- α-cristobalite SiO2(101) with 4.9 single silanols per nm², band of the O-H stretch of OH bonded to Hf and Si (one mode per cell) at the reacting site after the step O-H* + Hf(NEt2)4 → O-Hf(NEt2)3* + HNEt2, 1.6 nm² cell: rev-vdW-DF2 (remark: such values missed their lab check in r2SCAN+rVV10; the product may have lower forms) harmonic vibrational frequency 3566 cm^-1
- GaN, cadmium-silicon pair (Cd_Ga–Si_Ga), charge 0, C1 symmetry, local vibrational mode: the 4th highest of 10 found about its light atoms, mainly a stretch of N-Si: DFT (r2SCAN) (remark: the defect has a further local mode, which wasn't calculated; may lie within the host's longitudinal optical band) harmonic frequency 760 cm^-1, harmonic frequency with the defect's ²⁸Si replaced by ³⁰Si 756 cm^-1, harmonic wavenumber after ¹⁴N → ¹⁵N isotope substitution at an N site 1.79 Å from the defect Si atom 750 cm^-1
- H-terminated Si(100)-(2×1) (one H per dimer atom), band of the bend of CH bonded to two C and Ru (mixed with the C-C stretch of CH bonded to two C and Ru; the highest in wavenumber of 6 such; 2 modes per cell) at the reacting site after the step Si-H* + RuCp2 → Si-Ru(C5H5)* + CpH, lateral cell size 1.2 nm²: r2SCAN+rVV10 (remark: the product may have lower forms) intensity-weighted band centre (harmonic) 1431 cm^-1, ν̃_harm with H replaced by ²H 1308 cm^-1
- HfO2 in Pca21, C on O's site next to C on O's site, charge -2, at a 3-fold site of O and a 4-fold site of O, C1 symmetry, local vibrational mode: the highest of 2, mainly a stretch of C-C: RPBE at r2SCAN's lattice (remark: its lab check passed, but had no case like this) harmonic frequency 998 cm^-1